According to r²SCAN+U, rhombohedral Fe8CoZn3O16 [R3m] has a modulus of elasticity in shear of 74 GPa and a Young's modulus E of 196 GPa.
At the r²SCAN+rVV10 level, Ba4Ti3O10 [Fmm2] shows a modulus of elasticity in shear of 60 GPa and a Young's modulus E of 153 GPa.
According to r²SCAN+rVV10, rhombohedral InBi3Te6 [R3m] has a modulus of elasticity in shear of 10 GPa and a Young's modulus E of 27 GPa.
According to r2SCAN, tetragonal Li2GeN2 [I-42d] has a modulus of elasticity in shear of 61 GPa and a Young's modulus E of 155 GPa.
According to r2SCAN, V3GaC [Cmcm] has a modulus of elasticity in shear of 93 GPa and a Young's modulus E of 240 GPa.
According to r²SCAN+rVV10, cubic Sn3La4 [I-43d] has a modulus of elasticity in shear of 30 GPa and a Young's modulus E of 75 GPa.
According to r2SCAN, triclinic Pt13B2 [P-1] has a modulus of elasticity in shear of 61 GPa and a Young's modulus E of 170 GPa.
According to r²SCAN+U, perovskite FeYO3 has a modulus of elasticity in shear of 91 GPa and a Young's modulus E of 236 GPa.